Task: estimate the r²SCAN result for an In atom (bonded to 6 O; 3.78 Å from the defect) at interstitial H (charge +1; as a hydroxyl; nearest metals Ga at 2.5 Å, In at 2.6 Å, In at 2.9 Å, In at 3.0 Å and In at 3.1 Å) in amorphous indium gallium oxide with an atomic In:Ga ratio of 3:1 (remark: not checked against measurements; a learned potential made the glass; without the cell's charged background, about 0.2 eV higher per unit of positive charge; with the core hole its sign may differ).
Answer: initial-state In 1s binding-energy shift (relative to its element's mean in the defect-free film) 0.24 eV and initial-state In 1s binding-energy shift (relative to the same atom without the defect) 0.02 eV

Q: What does r²SCAN give for an In atom (bonded to 6 O; 3.71 Å from the defect) at an O vacancy holding one H (charge +1; as H on metal; the missing O was bonded to 4 In; nearest metals In at 2.0 Å, In at 2.2 Å, In at 2.2 Å, In at 2.3 Å and Ga at 3.3 Å) in amorphous indium gallium zinc oxide with an atomic ratio of In:Ga:Zn = 3:2:1 (remark: not checked against measurements; a learned potential made the glass; without the cell's charged background, about 0.2 eV higher per unit of positive charge; with the core hole its sign may differ)?
A: The initial-state In 1s binding-energy shift (relative to its element's mean in the defect-free film) is -0.18 eV and the initial-state In 1s binding-energy shift (relative to the same atom without the defect) is 0.02 eV.

Task: estimate the r²SCAN result for an In atom (bonded to 5 O; 3.89 Å from the defect) at an O vacancy with one H 3.6 Å away (charge -1; as H on metal; the missing O was bonded to 3 In and 1 Zn; the metals nearest to the vacant site are In at 1.7 Å, In at 2.0 Å, In at 2.3 Å, In at 3.5 Å and In at 3.9 Å) in amorphous In-Ga-Zn oxide (In:Ga:Zn = 10:1:1) (remark: not checked against measurements; a learned potential made the glass; it may ionize in a larger cell; metals trap two of the electrons, and in HSE06 such forms are almost never as stable as charge +1; without the cell's charged background, about 0.2 eV higher per unit of positive charge; with the core hole its sign may differ).
Answer: initial-state In 1s binding-energy shift (relative to its element's mean in the defect-free film) -0.22 eV and initial-state In 1s binding-energy shift (relative to the same atom without the defect) 0.14 eV

Task: estimate the r²SCAN result for an In atom (bonded to 6 O; 3.34 Å from the defect) at two interstitial H from a split H2 (charge 0; as one H on metal and a hydroxyl; the metals nearest to either H are Zn at 1.7 Å, Zn at 1.8 Å, In at 2.7 Å, Zn at 2.7 Å and Zn at 2.7 Å) in amorphous indium gallium zinc oxide with an atomic ratio of In:Ga:Zn = 5:1:6 (remark: not checked against measurements; a learned potential made the glass; with the core hole its sign may differ).
Answer: initial-state In 1s binding-energy shift (relative to its element's mean in the defect-free film) -0.20 eV and initial-state In 1s binding-energy shift (relative to the same atom without the defect) 0.02 eV

Task: estimate the r²SCAN result for an In atom (bonded to 6 O; 3.89 Å from the defect) at an O vacancy with one H 2.2 Å away (charge -1; as H on metal; the missing O was bonded to 2 Ga and 1 Zn; the metals nearest to the vacant site are Ga at 1.6 Å, Ga at 1.6 Å, Zn at 2.1 Å, Ga at 3.2 Å and Zn at 3.4 Å) in a-InGaZnO₄ (cooling rate 3 K/ps) (remark: not checked against measurements; a learned potential made the glass; metals trap two of the electrons, and in HSE06 such forms are almost never as stable as charge +1; without the cell's charged background, about 0.2 eV higher per unit of positive charge; with the core hole its sign may differ).
Answer: initial-state In 1s binding-energy shift (relative to its element's mean in the defect-free film) -0.15 eV and initial-state In 1s binding-energy shift (relative to the same atom without the defect) -0.29 eV

Q: What does r²SCAN give for an In atom (bonded to 4 O; 3.53 Å from the defect) at an O vacancy holding one H (charge +1; as H on metal; the missing O was bonded to 1 In, 1 Ga and 2 Zn; nearest metals Ga at 1.8 Å, Zn at 2.0 Å, In at 2.5 Å, Zn at 2.6 Å and Ga at 3.2 Å) in amorphous indium gallium zinc oxide with an atomic ratio of In:Ga:Zn = 1:1:4 (remark: not checked against measurements; a learned potential made the glass; without the cell's charged background, about 0.2 eV higher per unit of positive charge; with the core hole its sign may differ)?
A: The initial-state In 1s binding-energy shift (relative to its element's mean in the defect-free film) is 0.63 eV and the initial-state In 1s binding-energy shift (relative to the same atom without the defect) is 0.10 eV.

Q: What does r²SCAN give for an In atom (bonded to 6 O; 3.69 Å from the defect) at an O vacancy holding one H (charge +1; as H on metal; the missing O was bonded to 3 In; nearest metals In at 2.1 Å, In at 2.2 Å, In at 2.3 Å, In at 3.1 Å and In at 3.2 Å) in amorphous In2O3 (remark: not checked against measurements; a learned potential made the glass; without the cell's charged background, about 0.2 eV higher per unit of positive charge; with the core hole its sign may differ)?
A: The initial-state In 1s binding-energy shift (relative to its element's mean in the defect-free film) is -0.51 eV and the initial-state In 1s binding-energy shift (relative to the same atom without the defect) is -0.02 eV.

Q: What does r²SCAN give for an In atom (bonded to 5 O; 2.20 Å from the defect) at an O vacancy (charge +2; the missing O was bonded to 3 In; nearest metals In at 2.2 Å, In at 2.4 Å, In at 2.7 Å, Ga at 2.8 Å and Zn at 3.3 Å) in amorphous indium gallium zinc oxide with an atomic ratio of In:Ga:Zn = 2:3:1 (remark: not checked against measurements; a learned potential made the glass; without the cell's charged background, about 0.2 eV higher per unit of positive charge; with the core hole its sign may differ)?
A: The initial-state In 1s binding-energy shift (relative to its element's mean in the defect-free film) is 0.29 eV and the initial-state In 1s binding-energy shift (relative to the same atom without the defect) is 0.57 eV.

Task: estimate the r²SCAN result for an In atom (bonded to 6 O; to 5 O without the defect; 3.74 Å from the defect) at an O vacancy holding one H (charge +1; as H on metal; the missing O was bonded to 3 Ga; nearest metals Ga at 1.5 Å, Ga at 1.9 Å, Ga at 3.4 Å, Ga at 3.6 Å and Ga at 3.6 Å) in amorphous indium gallium oxide with an atomic In:Ga ratio of 1:5 (remark: not checked against measurements; a learned potential made the glass; includes a lasting rearrangement of the glass; without the cell's charged background, about 0.2 eV higher per unit of positive charge; with the core hole its sign may differ).
Answer: initial-state In 1s binding-energy shift (relative to its element's mean in the defect-free film) 0.04 eV and initial-state In 1s binding-energy shift (relative to the same atom without the defect) -0.14 eV

Task: estimate the r²SCAN result for an In atom (bonded to 5 O; to 4 O without the defect; 3.21 Å from the defect) at an O vacancy (charge +2; the missing O was bonded to 3 In and 1 Zn; nearest metals Zn at 2.0 Å, In at 2.2 Å, In at 2.6 Å, Zn at 2.8 Å and In at 3.2 Å) in amorphous indium gallium zinc oxide with an atomic ratio of In:Ga:Zn = 2:1:2 (remark: not checked against measurements; a learned potential made the glass; without the cell's charged background, about 0.2 eV higher per unit of positive charge; with the core hole its sign may differ).
Answer: initial-state In 1s binding-energy shift (relative to its element's mean in the defect-free film) 0.09 eV and initial-state In 1s binding-energy shift (relative to the same atom without the defect) 0.07 eV

Task: estimate the r²SCAN result for an In atom (with a share of the trapped electrons; neighbours O at 2.09, 2.17, 2.18 and 2.25 Å; nearest metal In at 3.02 Å; 2.69 Å from the defect) at interstitial H (charge -1; as a hydroxyl; nearest metals Ga at 2.3 Å, In at 2.6 Å, In at 2.7 Å, Ga at 2.7 Å and Ga at 2.7 Å) in amorphous indium gallium oxide with an atomic In:Ga ratio of 1:1 (remark: not checked against measurements; a learned potential made the glass; metals trap two of the electrons, and in HSE06 such forms are almost never as stable as charge +1; includes a lasting rearrangement of the glass; without the cell's charged background, about 0.2 eV higher per unit of positive charge; with the core hole its sign may differ).
Answer: initial-state In 1s binding-energy shift (relative to its element's mean in the defect-free film) -0.04 eV and initial-state In 1s binding-energy shift (relative to the same atom without the defect) 0.63 eV

Task: estimate the r²SCAN result for an In atom (with a share of the trapped electrons; neighbours O at 2.10, 2.29, 2.37 and 2.45 Å; H at 2.22 Å; nearest metal Ga at 2.71 Å; 1.76 Å from the defect) at an O vacancy with one H 2.8 Å away (charge -1; as H on metal; the missing O was bonded to 2 In and 2 Ga; the metals nearest to the vacant site are In at 1.8 Å, Ga at 1.9 Å, In at 2.2 Å, Ga at 2.5 Å and Ga at 3.6 Å) in amorphous In-Ga oxide (In:Ga = 2:1) (remark: not checked against measurements; a learned potential made the glass; metals trap two of the electrons, and in HSE06 such forms are almost never as stable as charge +1; includes a lasting rearrangement of the glass; without the cell's charged background, about 0.2 eV higher per unit of positive charge; with the core hole its sign may differ).
Answer: initial-state In 1s binding-energy shift (relative to its element's mean in the defect-free film) 0.48 eV and initial-state In 1s binding-energy shift (relative to the same atom without the defect) 0.93 eV

Q: What does r²SCAN give for an In atom (bonded to 4 O; 3.47 Å from the defect) at interstitial H (charge +1; as a hydroxyl; nearest metals In at 2.4 Å, Zn at 2.5 Å, Zn at 2.6 Å, In at 2.6 Å and In at 2.6 Å) in amorphous indium gallium zinc oxide with an atomic ratio of In:Ga:Zn = 3:1:1 (remark: not checked against measurements; a learned potential made the glass; without the cell's charged background, about 0.2 eV higher per unit of positive charge; with the core hole its sign may differ)?
A: The initial-state In 1s binding-energy shift (relative to its element's mean in the defect-free film) is 0.15 eV and the initial-state In 1s binding-energy shift (relative to the same atom without the defect) is 0.10 eV.

Q: What does r²SCAN give for an In atom (bonded to 5 O; 2.77 Å from the defect) at two interstitial H from a split H2 (charge 0; as one H on metal and a hydroxyl; the metals nearest to either H are In at 1.8 Å, Zn at 2.3 Å, Zn at 2.4 Å, In at 2.8 Å and In at 2.8 Å) in amorphous indium zinc oxide with an atomic In:Zn ratio of 5:1 (remark: not checked against measurements; a learned potential made the glass; with the core hole its sign may differ)?
A: The initial-state In 1s binding-energy shift (relative to its element's mean in the defect-free film) is 0.12 eV and the initial-state In 1s binding-energy shift (relative to the same atom without the defect) is 0.42 eV.

Task: estimate the r²SCAN result for an In atom (bonded to 5 O; 3.53 Å from the defect) at an O vacancy holding two H (charge 0; as two H on metals; the missing O was bonded to 4 Zn; nearest metals Zn at 1.8 Å, Zn at 2.1 Å, Zn at 2.4 Å, Zn at 2.8 Å and Ga at 3.4 Å) in amorphous In-Ga-Zn oxide (In:Ga:Zn = 1:3:6) (remark: not checked against measurements; a learned potential made the glass; with the core hole its sign may differ).
Answer: initial-state In 1s binding-energy shift (relative to its element's mean in the defect-free film) -0.10 eV and initial-state In 1s binding-energy shift (relative to the same atom without the defect) 0.13 eV

Q: What does r²SCAN give for an In atom (with a share of the trapped electrons; neighbours O at 2.25, 2.30, 2.35 and 2.44 Å; nearest metal Zn at 3.21 Å; 2.29 Å from the defect) at an O vacancy (charge 0; the missing O was bonded to 1 In, 1 Ga and 1 Zn; nearest metals In at 2.3 Å, Zn at 2.3 Å, Ga at 2.6 Å, Ga at 2.6 Å and Zn at 3.2 Å) in amorphous In-Ga-Zn oxide (In:Ga:Zn = 1:4:1) (remark: not checked against measurements; a learned potential made the glass; it may ionize in a larger cell; includes a lasting rearrangement of the glass; with the core hole its sign may differ)?
A: The initial-state In 1s binding-energy shift (relative to its element's mean in the defect-free film) is -0.16 eV and the initial-state In 1s binding-energy shift (relative to the same atom without the defect) is -0.45 eV.